Calculated properties

* ordered Ta1.5Nb0.5VAs0.5P2.5 (Cm, monoclinic): DFT (PBE) (remark: doubtful: it includes the strain energy of another functional's geometry) mixing enthalpy with respect to Cm Ta3Nb3AsP5 and Cm Ta3V3AsP5 10.82 meV/atom